Computed values

[HSE06] O-site N with added F close to the a-Al2O3/a-InGaZnO4 interface, depth in a-InGaZnO4 = 0.2 Å, relative to interface 1 (remark: one site in one model; this method missed its lab check): isotropic N-14 hyperfine coupling constant of the atom with the largest spin density, charge state -1 = 28.8 MHz